Computed values

Within HSE06 ΔSCF on r2SCAN geometries, a metal with a share of the trapped electrons at an O vacancy holding one H (charge -1; with two electrons trapped on metals) in amorphous Ga-Zn oxide (Ga:Zn = 1:2) (remark: not checked against measurements; a learned potential made the glass; without the cell's charged background, about 0.2 eV higher per unit of positive charge; some sites include a lasting rearrangement of the glass; most sites are probably less stable than at charge +1) is found to have a core-level Ga 2p binding-energy shift (relative to its element's mean in the defect-free film, mean over 4 sites where that is Ga) of -0.54 eV, a core-level Ga 2p binding-energy shift (relative to its element's mean in the defect-free film, lowest of 4 sites where that is Ga) of -0.76 eV and a core-level Ga 2p binding-energy shift (relative to its element's mean in the defect-free film, highest of 4 sites where that is Ga) of -0.22 eV.

Within r2SCAN ΔSCF, a Ga atom (with a share of the trapped electrons; neighbours O at 1.89, 1.90 and 1.91 Å; nearest metal Ga at 2.37 Å; 2.28 Å from the defect) at interstitial H (charge -1; as a hydroxyl; nearest metals Ga at 2.3 Å, Ga at 2.6 Å, In at 2.9 Å, Ga at 2.9 Å and Zn at 3.0 Å) in amorphous InGaZnO4 (cooled at 270 K/ps) (remark: not checked against measurements; a learned potential made the glass; metals trap two of the electrons, and in HSE06 such forms are almost never as stable as charge +1; includes a lasting rearrangement of the glass; without the cell's charged background, about 0.2 eV higher per unit of positive charge) is found to have a core-level Ga 2p binding-energy shift (relative to its element's mean in the defect-free film) of 0.03 eV.

A Ga atom (with a share of the trapped electrons; neighbours O at 1.85, 1.88 and 1.91 Å; nearest metal Zn at 2.72 Å; 1.71 Å from the defect) at an O vacancy (charge 0; the missing O was bonded to 1 In, 1 Ga and 2 Zn; nearest metals Ga at 1.7 Å, Zn at 1.8 Å, Zn at 1.9 Å, In at 2.6 Å and Ga at 3.3 Å) in amorphous In-Ga-Zn oxide (In:Ga:Zn = 3:1:2) was studied in r2SCAN ΔSCF (remark: not checked against measurements; a learned potential made the glass), where its core-level Ga 2p binding-energy shift (relative to its element's mean in the defect-free film) equals -0.11 eV.

As on Ga's site in wurtzite GaN (space group P63mc) (charge +2, atom: Ga with 4 N at 1.92 to 2.04 Å, 3.2 Å from the defect) was studied in PBEsol ΔSCF on r2SCAN geometries (remark: such values missed their lab check, which had only other elements), where its core-level Ga 2p binding-energy shift (relative to the perfect crystal) equals 0.94 eV.

Within HSE06 ΔSCF on r2SCAN geometries, a Ga atom (with a share of the trapped electrons; neighbours O at 1.94, 1.95 and 2.05 Å; nearest metal Zn at 2.42 Å; 4.25 Å from the defect) at interstitial H (charge -1; as a hydroxyl; nearest metals Zn at 2.6 Å, Zn at 2.6 Å, Zn at 2.6 Å, Zn at 2.7 Å and Zn at 2.7 Å) in amorphous ternary oxide containing gallium and zinc in a mole ratio of 2 to 1 (remark: not checked against measurements; a learned potential made the glass; metals trap two of the electrons, and in HSE06 such forms are almost never as stable as charge +1; includes a lasting rearrangement of the glass; without the cell's charged background, about 0.2 eV higher per unit of positive charge) is found to have a core-level Ga 2p binding-energy shift (relative to its element's mean in the defect-free film) of -0.56 eV.

The nearest metal to an H on metal at an O vacancy holding two H (charge +2) in amorphous In-Ga-Zn oxide (In:Ga:Zn = 1:3:2) was studied in r2SCAN ΔSCF (remark: not checked against measurements; a learned potential made the glass; without the cell's charged background, about 0.2 eV higher per unit of positive charge; some sites include a lasting rearrangement of the glass), where its core-level Ga 2p binding-energy shift (relative to its element's mean in the defect-free film, mean over 6 sites where that is Ga) equals 0.43 eV, its core-level Ga 2p binding-energy shift (relative to its element's mean in the defect-free film, lowest of 6 sites where that is Ga) equals -0.19 eV and its core-level Ga 2p binding-energy shift (relative to its element's mean in the defect-free film, highest of 6 sites where that is Ga) equals 0.83 eV.

Within HSE06 ΔSCF on r2SCAN geometries, a Ga atom (neighbours O at 1.83, 1.88 and 1.88 Å; H at 1.52 Å; nearest metal Ga at 3.03 Å; 1.52 Å from the defect) at interstitial H (charge -1; as H on metal; nearest metals Ga at 1.5 Å, Ga at 2.9 Å, Ga at 2.9 Å, Ga at 3.0 Å and Ga at 3.0 Å) in amorphous Ga2O3 (remark: not checked against measurements; a learned potential made the glass; usually not the lowest form at this charge; includes a lasting rearrangement of the glass; without the cell's charged background, about 0.2 eV higher per unit of positive charge) is found to have a core-level Ga 2p binding-energy shift (relative to its element's mean in the defect-free film) of -0.35 eV.

C incorporated on the As sublattice (CAs) in CuAu-I ordered In0.5Ga0.5As (space group No. 115) (In and Ga in alternate (001) planes (the real alloy is mostly random), charge -1, atom: Ga with 1 C at 2.03 Å and 3 As at 2.54 to 2.57 Å, 2.0 Å from the defect) was studied in r2SCAN ΔSCF (remark: such values missed their lab check, which had only other elements; one k-point can split like atoms by about 0.3 eV), where its core-level Ga 2p binding-energy shift (relative to the perfect crystal) equals -0.36 eV, its initial-state part of the Ga 2p shift (relative to the perfect crystal) equals -0.41 eV and its final-state (screening) part of the Ga 2p shift (relative to the perfect crystal) equals 0.05 eV.

A Ga atom (neighbours O at 1.82, 1.86 and 1.88 Å; H at 1.57 Å; nearest metal Zn at 3.04 Å; 1.57 Å from the defect) at interstitial H (charge -1; as H on metal; nearest metals Ga at 1.6 Å, Ga at 2.2 Å, Ga at 3.0 Å, Zn at 3.1 Å and Zn at 3.3 Å) in amorphous ternary oxide containing gallium and zinc in a mole ratio of 1 to 1 was studied in HSE06 ΔSCF on r2SCAN geometries (remark: not checked against measurements; a learned potential made the glass; usually not the lowest form at this charge; without the cell's charged background, about 0.2 eV higher per unit of positive charge), where its core-level Ga 2p binding-energy shift (relative to its element's mean in the defect-free film) equals -0.23 eV.

Within LAK ΔSCF on r2SCAN geometries, a Ga atom (with a share of the trapped electrons; neighbours O at 1.90, 1.90 and 1.95 Å; nearest metal In at 2.60 Å; 2.38 Å from the defect) at interstitial H (charge -1; as a hydroxyl; nearest metals Ga at 2.4 Å, In at 2.5 Å, Ga at 2.8 Å, Ga at 2.9 Å and In at 3.0 Å) in amorphous InGaZnO_x (In/Ga/Zn molar ratio 1/2/1) (remark: not checked against measurements; a learned potential made the glass; it may ionize in a larger cell; metals trap two of the electrons, and in HSE06 such forms are almost never as stable as charge +1; includes a lasting rearrangement of the glass; without the cell's charged background, about 0.2 eV higher per unit of positive charge) is found to have a core-level Ga 2p binding-energy shift (relative to its element's mean in the defect-free film) of -0.99 eV.

Within HSE06 ΔSCF on r2SCAN geometries, a Ga atom (with a share of the trapped electrons; neighbours O at 1.84, 1.94 and 2.07 Å; nearest metal Ga at 2.45 Å; 1.44 Å from the defect) at an O vacancy (charge 0; the missing O was bonded to 1 In and 2 Ga; nearest metals Ga at 1.4 Å, Ga at 1.6 Å, In at 2.6 Å, In at 3.8 Å and In at 3.9 Å) in amorphous ternary oxide containing indium and gallium in a mole ratio of 1 to 1 (remark: not checked against measurements; a learned potential made the glass) is found to have a core-level Ga 2p binding-energy shift (relative to its element's mean in the defect-free film) of -0.18 eV.

Within HSE06 ΔSCF on r2SCAN geometries, the N–vacancy complex (NAs–VGa) in cubic GaAs (charge -3, atom: Ga with 1 N at 1.92 Å and 3 As at 2.51 to 2.53 Å, 1.9 Å from the defect) (remark: such values missed their lab check, which had only other elements; one k-point can split like atoms by about 0.3 eV) is found to have a core-level Ga 2p binding-energy shift (relative to the perfect crystal) of -0.66 eV.

A Ga atom (neighbours O at 1.87, 1.91, 1.93 and 2.31 Å; H at 1.56 Å; nearest metal Ga at 2.97 Å; 1.56 Å from the defect) at interstitial H (charge -1; as H on metal; nearest metals Ga at 1.6 Å, In at 2.5 Å, In at 2.7 Å, Ga at 3.2 Å and Ga at 3.3 Å) in amorphous InGaZnO_x (In/Ga/Zn molar ratio 3/2/1) was studied in HSE06 ΔSCF on r2SCAN geometries (remark: not checked against measurements; a learned potential made the glass; usually not the lowest form at this charge; includes a lasting rearrangement of the glass; without the cell's charged background, about 0.2 eV higher per unit of positive charge), where its core-level Ga 2p binding-energy shift (relative to its element's mean in the defect-free film) equals -0.25 eV.

A Ga atom (neighbours O at 1.82, 1.86, 1.86 and 1.92 Å; nearest metal Ga at 3.06 Å; 2.2 Å from the defect) at an O vacancy (charge +2; the missing O was bonded to 3 Ga; nearest metals Ga at 2.0 Å, Ga at 2.1 Å, Ga at 2.2 Å, Ga at 2.9 Å and Ga at 3.5 Å) in amorphous In-Ga-Zn oxide (In:Ga:Zn = 1:4:1) was studied in r2SCAN ΔSCF (remark: not checked against measurements; a learned potential made the glass; includes a lasting rearrangement of the glass; without the cell's charged background, about 0.2 eV higher per unit of positive charge), where its core-level Ga 2p binding-energy shift (relative to its element's mean in the defect-free film) equals 0.53 eV.

A Ga atom (neighbours O at 1.80, 1.83 and 1.86 Å; H at 1.65 Å; nearest metal Ga at 2.89 Å; 1.61 Å from the defect) at an O vacancy holding one H (charge -1; as H on metal; the missing O was bonded to 1 In and 2 Ga; nearest metals Ga at 1.6 Å, Ga at 2.2 Å, In at 2.5 Å, Ga at 2.7 Å and Ga at 3.5 Å) in amorphous InGaZnO_x (In/Ga/Zn molar ratio 2/3/1) was studied in HSE06 ΔSCF on r2SCAN geometries (remark: not checked against measurements; a learned potential made the glass; it may ionize in a larger cell; metals trap two of the electrons, and in HSE06 such forms are almost never as stable as charge +1; without the cell's charged background, about 0.2 eV higher per unit of positive charge), where its core-level Ga 2p binding-energy shift (relative to its element's mean in the defect-free film) equals -0.06 eV.

Within PBEsol ΔSCF on HSE06 geometries, a Ga atom (bonded to 1 H at 1.88 Å and 4 N at 1.97 to 2.00 Å; bonded to the added H; 4.0 Å into the GaN from the interface at the N face (000-1) of GaN) at interstitial H (charge -1; 4.6 Å into the GaN from the interface at the N face (000-1) of GaN) in a stack of SiO2 on polar GaN surfaces (remark: atoms' shifts narrowly missed their lab check; one small model of the interface) is found to have a core-level Ga 2p binding-energy shift (relative to the mean line inside the GaN without the defect) of -0.58 eV, an initial-state part of the Ga 2p shift (relative to the mean line inside the GaN without the defect) of -0.59 eV and a final-state (screening) part of the Ga 2p shift (relative to the mean line inside the GaN without the defect) of 0.01 eV.

Within HSE06 ΔSCF, a Ga atom (bonded to 5 O at 1.86 to 2.09 Å; 5.3 Å into the amorphous InGa3Zn2O8 from the interface) in a stack of a-Al2O3 on a-InGa3Zn2O8 (remark: atoms' shifts narrowly missed their lab check; one small model of the interface) is found to have a core-level Ga 2p binding-energy shift (relative to the mean line inside the amorphous InGa3Zn2O8) of -0.21 eV.

Within HSE06 ΔSCF on r2SCAN geometries, a Ga atom (with a share of the trapped electrons; neighbours O at 1.91, 1.95, 1.95 and 2.03 Å; nearest metal Ga at 2.77 Å; 1.9 Å from the defect) at an O vacancy (charge 0; the missing O was bonded to 2 In and 2 Ga; nearest metals Ga at 1.5 Å, Ga at 1.9 Å, In at 2.4 Å, In at 2.5 Å and Zn at 3.5 Å) in amorphous InGaZnO_x (In/Ga/Zn molar ratio 4/2/3) (remark: not checked against measurements; a learned potential made the glass; it may ionize in a larger cell) is found to have a core-level Ga 2p binding-energy shift (relative to its element's mean in the defect-free film) of -0.41 eV.

Within PBEsol ΔSCF on HSE06 geometries, a Ga atom (bonded to 3 As at 2.37 to 2.42 Å; 3.3 Å from the defect's centre; 3.9 Å into the In0.5Ga0.5As from the interface) at an As vacancy (charge +3; 1.9 Å into the In0.5Ga0.5As from the interface) in a stack of cation-terminated In0.5Ga0.5As(001) capped with Al2O3 (remark: atoms' shifts narrowly missed their lab check; one small model of the interface; the alloy is an ordered stand-in; includes a wider rearrangement of the stack; a bond of the stack has broken) is found to have a core-level Ga 2p binding-energy shift (relative to the same atom without the defect) of 0.74 eV, an initial-state part of the Ga 2p shift (relative to the same atom without the defect) of 0.88 eV and a final-state (screening) part of the Ga 2p shift (relative to the same atom without the defect) of -0.14 eV.

A Ga atom (neighbours O at 1.82, 1.90, 1.97 and 1.98 Å; H at 1.74 Å; nearest metal Ga at 2.79 Å; 1.74 Å from the defect) at interstitial H (charge -1; as H on metal; nearest metals Ga at 1.7 Å, In at 2.0 Å, Ga at 3.1 Å, Ga at 3.2 Å and Ga at 3.2 Å) in amorphous In-Ga oxide (In:Ga = 1:5) was studied in HSE06 ΔSCF on r2SCAN geometries (remark: not checked against measurements; a learned potential made the glass; usually not the lowest form at this charge; includes a lasting rearrangement of the glass; without the cell's charged background, about 0.2 eV higher per unit of positive charge), where its core-level Ga 2p binding-energy shift (relative to its element's mean in the defect-free film) equals -0.55 eV.

A Ga atom (bonded to 3 N at 1.97 to 2.01 Å; 1.9 Å from the defect's centre; 5.9 Å into the Al0.25Ga0.75N from the interface at the Ga face (0001) of Al0.25Ga0.75N) at an N vacancy (charge 0; spin moment 1 μB; 6.1 Å into the Al0.25Ga0.75N from the interface at the N face (000-1) of Al0.25Ga0.75N) in a stack of Al2O3 on Al0.25Ga0.75N(0001) was studied in r2SCAN ΔSCF on HSE06 geometries (remark: atoms' shifts narrowly missed their lab check; one small model of the interface; the glass has partly ordered; the mean of any spin-split line), where its core-level Ga 2p binding-energy shift (relative to the same atom without the defect) equals -0.47 eV.

A Ga atom (bonded to 6 O at 1.89 to 2.30 Å; 2.2 Å into the amorphous InGa3Zn2O8 from the interface) in a stack of a-HfO2 on a-InGa3Zn2O8 was studied in r2SCAN ΔSCF on HSE06 geometries (remark: atoms' shifts narrowly missed their lab check; one small model of the interface), where its core-level Ga 2p binding-energy shift (relative to the mean line inside the amorphous InGa3Zn2O8) equals -0.26 eV.

A Ga atom (neighbours O at 1.82, 1.87, 1.92 and 2.06 Å; H at 1.71 Å; nearest metal Zn at 2.92 Å; 1.71 Å from the defect) at interstitial H (charge -1; as H on metal; nearest metals Ga at 1.7 Å, Zn at 1.8 Å, Ga at 2.2 Å, Ga at 2.6 Å and In at 3.5 Å) in amorphous InGaZnO_x (In/Ga/Zn molar ratio 1/3/6) was studied in HSE06 ΔSCF on r2SCAN geometries (remark: not checked against measurements; a learned potential made the glass; usually not the lowest form at this charge; without the cell's charged background, about 0.2 eV higher per unit of positive charge), where its core-level Ga 2p binding-energy shift (relative to its element's mean in the defect-free film) equals -0.40 eV.

Within HSE06 ΔSCF on r2SCAN geometries, the Ga–H complex (Ga_Si–H_i) in zinc-blende Si0.5Ge0.5 (an ordered alloy, charge 0, atom: Ga with 1 H at 1.70 Å and 3 Ge at 2.39 to 2.41 Å, part of the defect) (remark: such values missed their lab check, which had only other elements; one k-point can split like atoms by about 0.3 eV) is found to have a core-level Ga 2p binding-energy shift (relative to Ga on Si's site at charge -1) of 0.86 eV.